Within r2SCAN, Al substituting for Ga (12-fold site) in ZrMnGa5 (P4/mmm) (1 in 20) is found to have a density of states within about 0.4 eV of the Fermi energy of 0.381 states/eV per atom, a spin polarization near the Fermi level of -8.04 %, a total spin magnetic moment of the cell of 9.422 μ_B and a maximum atom-resolved spin moment of 2.754 μ_B.
Within evGW0@r2SCAN, Bi2 Cs1 K2 Rb3 (P3m1, no. 156) is found to have a calculated largest energy gap near the Fermi level of 0.338 eV and a calculated energy of the lowest unoccupied state relative to the highest occupied state of 0.338 eV.
Within PBEsol, the neutral Ag vacancy (V_{Ag}) (16-fold site) in Ag5 Sr1 (F-43m, no. 216) (24-atom cell, Ag-rich growth conditions) is found to have a defect formation enthalpy ΔH_f of 0.65 eV.
Al1 In1 La2 Se4 (Pm, no. 6) was studied in PBEsol, where its enthalpy of mixing ΔH_mix from the Pmc21 end members LaInSe2 and LaAlSe2 equals 6.603 meV/atom.
Within r2SCAN, neutral Ge on the Nb site (Ge_{Nb}) in half-Heusler NbIrGe (F-43m, no. 216) (supercell of 24 atoms) is found to have a calculated largest energy gap near the Fermi level of 0.692 eV and a calculated energy of the lowest unoccupied state relative to the highest occupied state of 0.000 eV.
a (100)-oriented Ba1 I4 surface (P-1, no. 2) (d_slab = 23.0 Å) was studied in HISS, where its EA equals 4.31 eV.
Neutral Ni on the Al site (Ni_{Al}) in a sheet of Al1 Ni5 Se2 (supercell size: 32 atoms, reference: pure elements) was studied in r2SCAN, where its defect formation enthalpy ΔH_f equals 2.63 eV.
Within PBEsol, the neutral Sn vacancy (V_{Sn}) (next to 6 Co) in Co1 Cu1 Sn2 (P-6m2, no. 187) (supercell size: 32 atoms, reference: pure elements) is found to have a defect formation enthalpy ΔH_f of 3.50 eV.
Ba2 Bi2 Sn1 (C2/m, no. 12) was studied in PET-OMat-S+D3(BJ) (machine-learned potential), where its Voigt–Reuss–Hill shear modulus equals 9.54 GPa, its isotropic Young's modulus in the Voigt–Reuss–Hill (VRH) scheme equals 25.75 GPa, its frequency of the highest optical mode at Γ in the computed cell equals 141.3 cm^-1, its Poisson's ratio (Hill) equals 0.350, its v_L (polycrystal) equals 2.434 km/s and its aggregate shear-wave velocity V_S equals 1.171 km/s.
A S dopant on a Se site (S_{Se}) in Ga3 In1 Se1 Te3 (P3m1, no. 156) (substituted fraction x = 1/4) was studied in r2SCAN+D3(BJ) (remark: doubtful: the reference from which the result counts may be unsound), where its ΔE_sub equals -0.12 eV.
The neutral Mo vacancy (V_{Mo}) in Br5 I1 Mo1 Rb2 (I4mm, no. 107) (supercell size: 36 atoms, reference: pure elements) was studied in r2SCAN+rVV10, where its defect formation enthalpy ΔH_f equals 3.60 eV.
a (110)-oriented C1 N2 Nb1 Ti2 surface (I4mm, no. 107) (d_slab = 6.4 Å) was studied in HSE12+SOC, where its work function equals 2.86 eV.
Within PBEsol, Pd substituting for Pt in CePtBi (F-43m) (1 in 8) is found to have a lattice parameter a of 6.760 angstrom, an average bond length at the dopant site (8 nearest neighbors) of 2.925 angstrom and a relative variation of the volume per atom of -0.113 %.
Within HSE06, the (100) surface of InGaAl3P5 (Imm2) (3.9 Å film) is found to have a calculated E_g^dir of 2.616 eV.
Within r2SCAN+rVV10, Fe substituting for Mo (next to 4 Se and 2 Te) in TaMoSe3Te (Pmm2) (12.5% Fe) (remark: doubtful: the cells may be in different spin or electronic states, so their differences needn't come from the stated change) is found to have a density of states within about 0.4 eV of the Fermi energy of 0.402 states/eV per atom.
A thin (11-20)-oriented layer of C2 Mo1 Sc1 (approximately 8 Å thick, indexed in the ordered unit cell, with Y on the outermost Sc sites) was studied in HISS, where its density of states within about 0.2 eV of the Fermi energy equals 0.107 states/eV per atom, its spin polarization near the Fermi level equals 97.33 % and its maximum atom-resolved spin moment equals 0.821 μ_B.
The (100) surface of In2Ga2BAs5 (I-4m2) (7.9 Å film) was studied in HISS, where its calculated E_g^dir equals 1.162 eV.
rock-salt GaTe was studied in LDA, where its calculated band-gap energy equals 0.00 eV. In the lab, GaTe (monoclinic, C2/m) shows a band gap of 1.7 eV.
Within PBEsol, Ce substituting for Y in YCoGe (P4/nmm) (1 in 8) is found to have a ΔE_sub of 0.46 eV.
Se1 Te1 Y2 (R3m, no. 160) was studied in BEEF-vdW (remark: doubtful: the average over energy may be far from the value at the Fermi level itself, and can even change the other way), where its density of states within about 0.4 eV of the Fermi energy equals 0.378 states/eV per atom.
a (010)-oriented Bi1 Ca1 Li1 surface (Pnma, no. 62) (d_slab = 11.7 Å) was studied in PBEsol, where its EA equals 2.91 eV.
In3Ga2P4Sb (Cm) was studied in PBEsol, where its calculated band-gap energy equals 0.00 eV.
Within r2SCAN, the neutral Cu vacancy (V_{Cu}) (4-fold site) in Br3 Cs1 Cu1 (I4/mmm, no. 139) (supercell of 30 atoms) is found to have a total spin magnetic moment of the cell of 1.05 μ_B and a maximum atom-resolved spin moment of 0.440 μ_B.
The (010) surface of InGa2P2Sb (Cm) (4.1 Å film) was studied in sX-LDA (remark: doubtful: it includes the strain energy of another functional's geometry), where its γ_surf equals 0.60 J/m^2.